Computed values

MgSiTe3 (R3m), sheet, 2 layers / DFT (LDA) (remark: doubtful) / electron work function 6.08 eV
V2CSi (R-3m), (11-20) slab, 7.2 Å thick / DFT-r2SCAN / electron work function 3.94 eV
hexagonal close-packed Rh, (0001) slab, 4.4 Å thick / DFT-PBEsol / electron work function 5.29 eV; vs lab value: Rh (fcc, Fm-3m): work function 4.98 eV (298 K)
PtNi5 (C2/m), (100) surface, 6.1 Å film / DFT-PBEsol / electron work function 5.20 eV